Simulation summary

r2SCAN meta-GGA gives TiV2CrN4 (Imma) (Imma order with 46% unlike pairs) (remark: doubtful) a net spin moment of 0.37 μB/atom. PBEsol+DMFT predicts that MnFeCoNi (R3m) (+4.5% biaxial strain in the (0001) plane) has a maximum dynamically screened moment of a d shell in the paramagnetic state of 2.300 Bohr magnetons and a largest equal-time local magnetic moment of any d shell of 2.890 Bohr magnetons. r2SCAN+D3(BJ) gives AgTe2O5 (C2/c) (-1.6% biaxial strain in the (001) plane) a unit-cell edge length a of 12.35 angstrom, a b of 5.247 angstrom, a lattice parameter c of 7.947 angstrom, a D_calc of 6.261 g/cm3, an average nearest-neighbor distance of 1.921 angstrom and a smallest first-neighbour distance of oxygen of 1.865 angstrom. DFT (PBEsol) gives IrPt2PdSi4 (Pm) (-0.8% uniaxial strain along [001]) an atomic volume of 14.6 A^3/atom. rev-vdW-DF2 gives a two-dimensional structure of PdNb2S6 a work function Φ of 5.80 eV. r2SCAN meta-GGA gives Lu2Co3NiSi4 (I212121) an atomic volume of 14.0 A^3/atom. HSE06 hybrid DFT predicts that Cs2NiTeO6 (P-3m1) (at 8 GPa) has a unit-cell edge length a of 6.029 angstrom, a lattice parameter c of 4.963 angstrom, a D_calc of 5.825 g/cm3, an average nearest-neighbor distance of 2.112 angstrom, a smallest first-neighbour distance of nickel of 1.877 angstrom and a first-shell Ni bond distance (max.) of 1.877 angstrom. r2SCAN meta-GGA predicts that ordered BaIn2.5Al1.5 (P-4m2) (+0.75% biaxial strain in the (001) plane) has a unit-cell edge length a of 4.877 angstrom, a lattice parameter c of 11.69 angstrom, a D_calc of 5.554 g/cm3, an average nearest-neighbor distance of 2.990 angstrom, a smallest first-neighbour distance of aluminum of 2.731 angstrom and a first-shell Al bond distance (max.) of 2.815 angstrom.